Calculated properties

At the ωB97M(2) with measured sublimation enthalpies level, the reaction MoOF4(g) + 3/16 chd(g) → Mo(s) + 1/8 CF4(g) + CF2O(g) + 3/2 HF(g) (chd: 1,3-cyclohexadiene) (remark: the same calculation in ωB97M-V missed its lab check) shows a reaction enthalpy at 298 K of 1.98 eV.
At the LAK on r2SCAN geometries level, an In atom (bonded to 5 O; 3.59 Å from the defect) at an O vacancy (charge +2; the missing O was bonded to 2 Ga; nearest metals Ga at 2.2 Å, Ga at 2.7 Å, Ga at 2.9 Å, In at 3.4 Å and In at 3.5 Å) in amorphous ternary oxide containing indium and gallium in a mole ratio of 1 to 2 (remark: such values missed their lab check, which had only other elements; a learned potential made the glass; the sign means little, as η is near 1) shows a quadrupole coupling C_Q of ¹¹⁵In of 199 MHz.
At the DD-r2SCAN level, F on O's site next to Ti on Hf's site in monoclinic HfO2 in P21/c (on the O site with 3 Hf neighbours at a mean 2.08 Å, net spin 0 μB at charge +1 and 1 μB at charge 0, in a metastable form at charge 0) shows a transition level above valence band (+1/0) of 3.65 eV and a transition level below conduction band (+1/0) of 2.93 eV.
According to binary-encounter-Bethe (BEB) theory on Hartree-Fock orbitals with an ωB97M-V threshold, gaseous Sc(NMe2)2(OH) (name: bis(dimethylamido)(hydroxo)scandium) (remark: not checked against measurements) has a total electron-impact ionization cross section at 50 eV of 19.7 Å², a total electron-impact ionization cross section at 70 eV of 21.0 Å², a total electron-impact ionization cross section at 100 eV of 20.7 Å², a total electron-impact ionization cross section at 200 eV of 16.7 Å², a total electron-impact ionization cross section at 500 eV of 9.92 Å² and a total electron-impact ionization cross section at 1000 eV of 6.04 Å².
At the binary-encounter-Bethe (BEB) theory on G0W0 levels//ωB97X-D3(BJ) level, gaseous BMe3(PH3) (name: trimethyl(phosphine)boron) (remark: not checked against measurements) shows a total electron-impact ionization cross section at 12 eV of 0.709 Å², a total electron-impact ionization cross section at 15 eV of 2.62 Å², a total electron-impact ionization cross section at 20 eV of 6.95 Å², a total electron-impact ionization cross section at 30 eV of 12.8 Å², a total electron-impact ionization cross section at 50 eV of 17.0 Å² and a total electron-impact ionization cross section at 70 eV of 17.6 Å².
According to r2SCAN+rVV10 on rev-vdW-DF2 geometries, an ordered monolayer of the phosphonic acid C6H2F5O3P (R-PO(OH)2 → RPO3H* + ½ H2, R = pentafluorophenyl) on bare (100)-oriented copper surface (2-molecule cell, 3.94 molecules/nm²) (remark: this kind of calculation missed its lab check; such changes were mostly too negative) has a change in work function on coating of -0.15 eV.
According to r2SCAN ΔSCF on r2SCAN+rVV10 geometries, a C atom (in C11H10Co2O5; bonded to O and Co; one of 5 alike) of the adsorbed product of the step CCTBA → CO* + C11H10Co2O5* (CCTBA dissociates at its Co-C bond) on clean α-Al2O3(0001) surface (coverage 0.73 × 10¹⁴ cm⁻²) (remark: not checked against measurements; the product may have lower forms; less sure, as electrons probably drifted into a level that the hole pulls down) has a core-level C 1s binding-energy shift (relative to C bonded to O and Co in gaseous CCTBA, a mean over 6 such atoms) of -1.06 eV and a final-state (screening) part of the C 1s shift (relative to C bonded to O and Co in gaseous CCTBA, a mean over 6 such atoms) of -0.97 eV.
At the r2SCAN+rVV10 level, initially pristine NbN (100), with 10.3 N per nm² replaced by O (surface unit cell of 0.78 nm²) (remark: a rebuilt layer, which a real surface needn't reach) shows a work function of 4.00 eV and a change in work function from the unmodified surface of 0.83 eV.
According to r2SCAN-D4/SMD//B3LYP-D4, the oxidative attack of H2O2 on the In–As bond of the In(OH)2(H2O)–AsH2 cluster model of InAs in water (no additional explicit water molecules, 1 M etchant, stepwise oxidation) (remark: this method missed its lab check; the change with temperature is unreliable; B3LYP-D4 and ωB97M-V disagree, so the saddle may be misplaced; the metal has fewer neighbors than in many solids, so may react far more easily than its film; the metal may hold too few waters; ωB97M-V's barriers on metals are below measured ones) has a log10 of the Eyring rate per bond in s⁻¹ (80 °C, 1 mol/L of etchant) of 2.3.
According to HSE06 on r2SCAN geometries, an O atom (bonded to 2 In and 2 Zn; 2.66 Å from the defect) at interstitial H (charge +1; as a hydroxyl; nearest metals Zn at 2.5 Å, Zn at 2.5 Å, In at 2.7 Å, In at 3.0 Å and In at 3.0 Å) in amorphous In-Zn oxide (In:Zn = 1:1) (remark: such values missed their lab check; a learned potential made the glass) has a quadrupole coupling C_Q of ¹⁷O of -2.55 MHz.
According to HSE06, the H–Ge complex (H_i–Ge_Al) in w-AlN (charge -1, spin 1/2, about Cs symmetry, nucleus: Al with 4 N at 1.85 to 1.90 Å, 3.18 Å from the atom with the most spin) (remark: this charge is never the stable one; the isotropic part lacks core polarization) has a principal ²⁷Al hyperfine value (smallest in size) of -5.35 MHz, a principal ²⁷Al hyperfine value (middle in size) of -5.90 MHz and a principal ²⁷Al hyperfine value (largest in size) of -6.51 MHz.
At the optB88-vdW//rev-vdW-DF2 level, MoBr4* → MoBr3* + Br* on Cl-precovered, Si-terminated Mo3Si(110) (7.4 Cl/nm²) (1.35 nm² surface supercell) (remark: the same calculation in rev-vdW-DF2 missed its lab check on clean surfaces' barriers; the layer rearranges into a higher form than its reference, and a lower one may exist; it binds differently on the clean surface) shows an energy of the transition state less that on the clean surface, both relative to the gas of 2.63 eV.